Simulation summary

DFT (PBEsol) predicts that Ir₄Mn₅ (No. 139) (3 GPa) (remark: not the ground state; doubtful) has a change in volume of -1.333 %.
SOGGA11 predicts that TiHf2VO8 (C222) (remark: doubtful: it includes the strain energy of another functional's geometry) has a formation energy of -2.77 eV per atom.
SevenNet-0 (machine-learned potential) predicts that Ag₂HgMg₃ (No. 123) (remark: without LO-TO splitting) has a highest zone-center phonon frequency of 202 cm⁻¹.
PET-OMAD-S (machine-learned potential) predicts that Pt₆PdTi (No. 12) has a bulk modulus of 246 GPa.